Simulation summary

WRh2Pd in Pmmn, #59 by r2SCAN → density of states at the Fermi level with spin-orbit coupling 0.65 per eV per atom